Computed values

| Compound | Symmetry | Case | Functional | Result |
|---|---|---|---|---|
| gallium titanium sulfide (Ga2TiS4) | P-3m1 | - | r2SCAN+rVV10 | ΔHf -1.03 eV/atom |
| La2PdAg2Bi4 | P4/nmm | - | r2SCAN+rVV10 | ΔHf -0.66 eV/atom |
| perovskite strontium ferrate(IV) | - | (210) face | DFT (r2SCAN) | surface formation energy 1.22 J/m² |
| Mg19P2N10Te | P63/mmc | - | DFT (r2SCAN) | bulk modulus B 97 GPa |
| Cs8MoAs14S4 | C2 | - | hybrid DFT (HSE06) | theoretical smallest direct gap 0.66 eV; theoretical SOC-corrected band gap 0.64 eV |
| barium magnesium zinc phosphide (Ba2Mg3ZnP4) | P-3m1 | - | HSE06, on LAK's cells | HSE06 band gap volume deformation potential 0.57 eV; HSE06 bandgap pressure coefficient dE_g/dP -9.8 meV per GPa |
| manganese titanium telluride (MnTiTe2) | C2/m | - | r2SCAN+rVV10 | ΔHf -0.67 eV/atom |
| copper manganese titanium oxide (Cu2MnTiO6) | P2/m | - | r2SCAN+U | ΔHf -1.85 eV/atom |
| TiVO4(NO3) | P2_1/m | - | r2SCAN+rVV10 | mass per unit volume 2.80 g/cm^3; energy relative to competing phases 51 meV/atom; cohesive energy (E_coh) 5.39 eV/atom |
| Mn5SiO12 | Cmmm | (010) surface | DFT (r2SCAN) | surface formation energy 1.27 J/m² |
| nickel palladium fluoride (NiPdF4) | P2_1/c | - | DFT (r2SCAN) | ΔHf -1.81 eV/atom |
| calcium zinc cobalt oxide (Ca3ZnCoO6) | R-3c | - | r2SCAN+U | shear modulus G 70 GPa; Young's modulus of elasticity 180 GPa |
| intermetallic Mn3CoGa2 | Cmmm | - | DFT (r2SCAN) | mass per unit volume 7.37 g/cm^3; cohesive energy (E_coh) 3.60 eV/atom; DOS at EF 0.325 per eV per atom |
| calcium zinc iron oxide (CaZn3Fe8O16) | I-42d | - | r2SCAN+U | magnetic moment per atom 0.00 μ_B/atom |
| copper zirconium oxide (Cu3ZrO4) | C2/m | - | DFT (r2SCAN) | magnetic moment per atom 0.00 μ_B/atom |
| hafnium molybdenum oxide (HfMo3O6) | P-1 | - | DFT (r2SCAN) | atomic volume 11.8 A^3/atom |
| bismuth cobalt gallium oxide (BiCo2GaO5) | P2_1/c | - | r2SCAN+U+rVV10 | magnetic moment per atom 0.00 μ_B/atom |
| molybdenum aluminum boride (Mo3Al4B2) | P-3m1 | - | DFT (r2SCAN) | atomic volume 13.7 A^3/atom |
| Li3BP2O8 | C2/c | - | DFT (r2SCAN) | ΔHf -2.52 eV/atom |
| zinc platinum oxide (ZnPt3O4) | Cmmm | - | DFT (r2SCAN) | atomic volume 12.6 A^3/atom |
| L21 Fe2TiGa | - | - | DFT (r2SCAN) | maximum on-site magnetic moment 0.84 Bohr magnetons; magnetization 0.24 T |
| platinum tungsten oxide (PtWO4) | Cmmm | - | B3LYP | atomic volume 24.9 A^3/atom |
| zirconium tungsten oxide (ZrWO5) | Cc | - | r2SCAN+rVV10 | atomic volume 12.2 A^3/atom |
| intermetallic Mg2ZrAu | P3 | - | DFT (r2SCAN) | mass per unit volume 6.90 g/cm^3; energy relative to competing phases 38 meV/atom; cohesive energy (E_coh) 3.51 eV/atom; DOS at EF 0.54 per eV per atom |
| intermetallic Sc5Co8Sn3 | Pm-3m | - | DFT (r2SCAN) | bulk modulus B 116 GPa |
| nickel palladium indium telluride (NiPd6InTe) | C2/m | - | DFT (r2SCAN) | mass per unit volume 10.78 g/cm^3; energy relative to competing phases 36 meV/atom; cohesive energy (E_coh) 4.09 eV/atom; DOS at EF 0.54 per eV per atom |
| indium tin oxide (In2Sn2O5) | C2/c | - | r2SCAN+rVV10 | ΔHf -1.65 eV/atom |
| nickel zinc hydride (Ni2Zn2H) | Cmce | - | DFT (r2SCAN) | ΔHf -0.08 eV/atom |
| intermetallic Ir3Cu5 | R-3m | - | DFT (r2SCAN) | ΔHf 0.06 eV/atom |
| aluminum bismuth arsenide (Al2BiAs) | I-42d | - | AFQMC on cohesion (against r2SCAN+rVV10) | auxiliary-field quantum Monte Carlo correction to the cohesive energy -0.06 eV/atom |
| lithium trivanadate | P2_1/m | - | r2SCAN+rVV10 | ΔHf -2.55 eV/atom |
| NaC2O2 | P2_1/c | - | hybrid DFT (HSE06) | theoretical smallest direct gap 4.06 eV |